Computed values

## O vacancy plus N close to the interface between Al2O3 and the (110) face of In0.5Ga0.5As, 0.3 Å into the amorphous Al2O3 from interface 1, the upper (110) face of In0.5Ga0.5As against Al2O3
hybrid DFT (HSE06) results
remark: one site in one model; shallow levels aren't counted; includes a wider rearrangement of the stack
defect charge q stable over the whole In0.5Ga0.5As bandgap: 0.00 e